A neutral gold-on-ruthenium antisite defect in Nb₆RuAu (space group #200) (32-atom cell, from the pure elements) was studied in r²SCAN+SOC, where its defect formation energy equals 0.38 eV.

The neutral aluminum vacancy (site 3 of 3) in MgLa₃Al₂ (space group #164) (48-atom cell, from the pure elements) was studied in LDA (remark: doubtful: it includes the strain energy of another functional's geometry), where its defect formation energy equals 1.53 eV.

Within GGA-PBEsol, a neutral Ar interstitial in Ti10Al3Sb3 (space group P-62m) (32-atom cell, from the pure elements) is found to have a defect formation energy of 3.84 eV.

Within rVV10, a neutral platinum-on-palladium antisite defect in PtPdS₄ (space group #14) (24-atom cell, from the pure elements) is found to have a defect formation energy of -0.07 eV.